First-principles data

Crystal, Space group, Theory, Result
FeMoO3, "R-3, #148", r2SCAN+U, lowest optical phonon frequency ω_opt(Γ) 180 1/cm
NiNb2O6, P21/c, r2SCAN+U, lowest optical phonon frequency ω_opt(Γ) 77 1/cm
Cu3Nb2O8, "P-1, #2", r2SCAN+U, lowest optical phonon frequency ω_opt(Γ) 106 1/cm
Li2CuTiO4, "C2/m, #12", r2SCAN+U, lowest optical phonon frequency ω_opt(Γ) 108 1/cm
Mn6Ti5Ge7O30, P-1, r2SCAN+U, lowest optical phonon frequency ω_opt(Γ) 44 1/cm
NdAsSe, "Pnma, #62", r2SCAN+rVV10, lowest optical phonon frequency ω_opt(Γ) 72 1/cm; maximum zone-center phonon frequency with LO-TO splitting 253 1/cm
Gd2Si3O9, "P63/mcm, #193", r²SCAN, lowest optical phonon frequency ω_opt(Γ) 19 1/cm
Sc3Ge2SbTe8, "Cm, #8", r2SCAN+rVV10, lowest optical phonon frequency ω_opt(Γ) 8 1/cm; maximum zone-center phonon frequency with LO-TO splitting 241 1/cm; mean polar phonon frequency 11 1/cm
Mg5Sn3(CN2)2N6, "R-3m, #166", r²SCAN, lowest optical phonon frequency ω_opt(Γ) 23 1/cm; maximum zone-center phonon frequency with LO-TO splitting 2304 1/cm
Na10Cu5Ti4SnO20, "C2/m, #12", r2SCAN+U, lowest optical phonon frequency ω_opt(Γ) 108 1/cm
GdFeO3, "R3c, #161", r2SCAN+U, lowest optical phonon frequency ω_opt(Γ) 112 1/cm
ordered ScSe0.5S0.5, "R3m, #160", r²SCAN, lowest optical phonon frequency ω_opt(Γ) 165 1/cm; maximum zone-center phonon frequency without the nonanalytic correction 345 1/cm
ordered Ba0.25Sr0.75MnO3, "P-6m2, #187", r2SCAN+U, lowest optical phonon frequency ω_opt(Γ) 51 1/cm
Gd2O3, "C2/m, #12", r²SCAN, lowest optical phonon frequency ω_opt(Γ) 27 1/cm
CaMgMn2O4, "Pmn21, #31", r²SCAN, lowest optical phonon frequency ω_opt(Γ) 97 1/cm
Ba3LaZr2Ti2N8, "Cm, #8", r2SCAN+rVV10, lowest optical phonon frequency ω_opt(Γ) 74 1/cm; maximum zone-center phonon frequency without the nonanalytic correction 733 1/cm